HSE06 hybrid DFT gives the β-zinc pyrovanadate (110) surface (C2/m) (film thickness 10.1 Å) an ionization potential of 8.7 eV. DFT (PBEsol) gives the SrCaTi₂O₆ (100) surface (I4̄2m) (film thickness 5.4 Å) an ionization potential of 5.7 eV. optB88-vdW predicts that the GeSiO₄ (110) surface (C222₁) (film thickness 10.2 Å) has an ionization potential of 8.6 eV. DFT (PBE) gives the scandium orthoaluminate (112̄0) surface (R3c) (film thickness 10.2 Å) an ionization potential of 6.7 eV.